HfVTe₄ in P2/m, #10
functional: r2SCAN meta-GGA
N(E) within ~0.2 eV of EF: 0.330 states/eV per atom
spin polarization near the Fermi level: 43.22 %
largest single-site spin moment (m_max): 1.754 Bohr magnetons

WMo, (010) film, about 9 Å thick ({110} on the underlying cubic axes)
functional: DFT (PBE)
N(E) within ~0.2 eV of EF: 0.806 states/eV per atom

Hf₂RuNi in P4/mmm, #123
functional: DFT (PBE)
N(E) within ~0.2 eV of EF: 0.705 states/eV per atom
mean Fermi velocity ⟨vF⟩: 4.148 10⁵ m/s

Li₉Al₄ in C2/m, #12, (001) face, film 5.2 angstroms in thickness
functional: DFT (PBEsol)
N(E) within ~0.2 eV of EF: 0.335 states/eV per atom

IrPd₂NiGe₂ in P2₁/m, #11, (010) face, film 5.7 angstroms in thickness
functional: DFT (PBE)
N(E) within ~0.2 eV of EF: 0.579 states/eV per atom

VCoSi in Pnma, #62, (010) face, film 5.3 angstroms in thickness
functional: DFT (PBE)
N(E) within ~0.2 eV of EF: 1.473 states/eV per atom

RuIrNiSi₆ in Imm2, #44, (100) face, film 7.8 angstroms in thickness
functional: DFT (PBEsol)
N(E) within ~0.2 eV of EF: 0.377 states/eV per atom

NbRu2Al in P4/mmm
functional: DFT (PBE)
N(E) within ~0.2 eV of EF: 0.312 states/eV per atom
mean Fermi velocity ⟨vF⟩: 4.393 10⁵ m/s
arithmetic mean of the Voigt and Reuss shear moduli: 108.2 GPa
VRH-averaged elastic modulus E: 279.1 GPa
single-crystal elastic constant C11: 359.6 GPa
single-crystal elastic constant C12: 151.0 GPa

CoNiSi₂ in P2₁, #4, (100) face, film 13.2 angstroms in thickness
functional: DFT (PBE)
N(E) within ~0.2 eV of EF: 0.374 states/eV per atom

CoPt₂Ni in Pmmm, #47, (110) face, film 4.3 angstroms in thickness
functional: DFT (PBEsol)
N(E) within ~0.2 eV of EF: 1.523 states/eV per atom
spin polarization near the Fermi level: -56.08 %
largest single-site spin moment (m_max): 2.099 Bohr magnetons

Hf₂TiSe₆ in R3̄, #148
functional: DFT (PBE)
remark: doubtful
N(E) within ~0.2 eV of EF: 0.125 states/eV per atom

HfPtS₂Te₂ in Pm, #6
functional: DFT-LDA
N(E) within ~0.2 eV of EF: 0.197 states/eV per atom

NbSe₂ in P6₃/mmc, #194, two-dimensional (2D) nanosheet, 3-layer-thick film
functional: DFT (PBEsol)
N(E) within ~0.2 eV of EF: 0.853 states/eV per atom

hexagonal close-packed Pb, (0001) face, film 14.9 angstroms in thickness
functional: DFT (PBE)
N(E) within ~0.2 eV of EF: 0.701 states/eV per atom

Co₂Cu in C2/m, #12, (100) face, film 9.0 angstroms in thickness
functional: RPBE
N(E) within ~0.2 eV of EF: 0.937 states/eV per atom
spin polarization near the Fermi level: -65.73 %
largest single-site spin moment (m_max): 1.787 Bohr magnetons

hexagonal ReB₂, (101̄0) face, film 5.0 angstroms in thickness
functional: DFT (PBEsol)
N(E) within ~0.2 eV of EF: 0.357 states/eV per atom

PtNiGeSi in Pmn2₁, #31, (100) face, film 3.5 angstroms in thickness
functional: DFT (PBE)
N(E) within ~0.2 eV of EF: 0.632 states/eV per atom

zinc-blende FeN, (110) face, film 10.5 angstroms in thickness
functional: DFT (PBE)
N(E) within ~0.2 eV of EF: 0.695 states/eV per atom

bcc Fe in Im-3m, (111) surface, 8.1 Å film
functional: DFT (PBEsol)
remark: doubtful
N(E) within ~0.2 eV of EF: 1.185 states/eV per atom

LiNi₂Sn in Fm3̄m, #225, (110) face, film 4.2 angstroms in thickness
functional: DFT-LDA
remark: doubtful
N(E) within ~0.2 eV of EF: 0.477 states/eV per atom

Ru₂CoNi in Pmmm, #47, (110) face, film 6.3 angstroms in thickness
functional: DFT (PBEsol)
N(E) within ~0.2 eV of EF: 1.280 states/eV per atom
spin polarization near the Fermi level: 2.35 %
largest single-site spin moment (m_max): 1.099 Bohr magnetons

B2 CoTi, (110) face, film 4.2 angstroms in thickness
functional: DFT (PBE)
remark: doubtful
N(E) within ~0.2 eV of EF: 0.985 states/eV per atom

AgAlTe₂ in P3m1, #156
functional: DFT (PBE)
N(E) within ~0.2 eV of EF: 0.180 states/eV per atom
mean Fermi velocity ⟨vF⟩: 2.859 10⁵ m/s

SnGe in P6₃/mmc, #194, (101̄0) face, film 14.2 angstroms in thickness
functional: r2SCAN meta-GGA
remark: doubtful
N(E) within ~0.2 eV of EF: 0.569 states/eV per atom

CuPt in P4/mmm, #123, (110) face, film 3.9 angstroms in thickness
functional: DFT (PBE)
N(E) within ~0.2 eV of EF: 1.100 states/eV per atom

Rh, (111) face, film 10.9 angstroms in thickness
functional: vdW-DF-C09
N(E) within ~0.2 eV of EF: 1.557 states/eV per atom

Ti₄VN₅ in Immm, #71, (001) face, film 22.2 angstroms in thickness
functional: DFT (PBEsol)
N(E) within ~0.2 eV of EF: 0.485 states/eV per atom

cuprostibite (Cu₂Sb), (001) face, film 18.5 angstroms in thickness
functional: DFT-LDA
N(E) within ~0.2 eV of EF: 0.341 states/eV per atom

BaSrSi₄ in I4̄m2, #119, (100) face, film 9.0 angstroms in thickness
functional: DFT (PBEsol)
N(E) within ~0.2 eV of EF: 0.392 states/eV per atom

Co in Fm3̄m, #225, (110) face, film 5.0 angstroms in thickness
functional: DFT (PBE)
N(E) within ~0.2 eV of EF: 1.230 states/eV per atom
spin polarization near the Fermi level: -72.40 %
largest single-site spin moment (m_max): 1.838 Bohr magnetons

Ti₂CN in P3̄m1, #164, (101̄0) face, film 7.8 angstroms in thickness
functional: DFT (PBE)
N(E) within ~0.2 eV of EF: 0.662 states/eV per atom

ZrTa2C3 in Immm
functional: r2SCAN meta-GGA
N(E) within ~0.2 eV of EF: 0.278 states/eV per atom